Simulation summary

In$_4$BAs$_3$Sb$_2$ [Cm] by r2SCAN meta-GGA → formation energy -0.1 eV/atom
W$_2$VS$_3$Se$_3$ [Cm] by BEEF-vdW → electronic density of states near the Fermi level (within about 0.2 eV) 0.414 states/eV per atom
CH$_7$N$_7$O$_4$ [Pc], +3.6% biaxial strain in the (001) plane, other dimensions held by r²SCAN+D4 (remark: doubtful) → electron effective mass m* 7.41 mₑ
V3Pd7 [C2/m], spins ferromagnetic by LDA (VWN) → magnetic moment 0.3 μB per atom
La$_2$Co$_4$InGa$_3$ [P$\bar{4}$m2], -0.5% uniaxial strain along [001] by TASK → electronic density of states near the Fermi level (within about 0.2 eV) 0.570 states/eV per atom
Zr$_2$HgSn [P4/mmm] by PET-OMat-S (machine-learned potential) → formation energy -0.3 eV/atom
SnGe5C2 [Pmm2] by r2SCAN meta-GGA → cell volume per atom 18 A^3/atom
YCd2Al2 [I4/mmm] by PBEsol+SOC → computed bandgap 0.0 eV
Zr2Ti2Si3GeTe4 [C2] by PET-MAD-S 1.6 (machine-learned potential) (remark: doubtful: it relaxed to a cell whose proportions differ from the given one's by over 8%) → G$_H$ 33.68 GPa, Young's modulus (Voigt–Reuss–Hill average) 80.35 GPa, ω$_{max}$(Γ) of the simulation cell 344.1 1/cm, configurational energy (Fmm2 ordering taken as zero) -0.713 meV atom⁻¹, ν (Hill average) 0.193, longitudinal wave velocity of the polycrystalline aggregate 3.848 km/s
CsLi$_2$Cl$_3$ [P$\bar{4}$m2] by SevenNet-0 (machine-learned potential) → cell volume per atom 26 A^3/atom
ScWB$_2$ [Amm2] by r2SCAN meta-GGA → formation energy -0.6 eV/atom
SbAlO$_3$ [Cm] by r2SCAN meta-GGA → strong optical absorption onset E$_{onset}$ at 10 μm⁻¹ 4.053 eV, optical reflectance for 589 nm light 14.62 %, refractive index at 589 nm 2.238, Im(ñ) at 589 nm 0.000, refractive index at 193 nm 2.334, Im(ñ) at 193 nm 1.132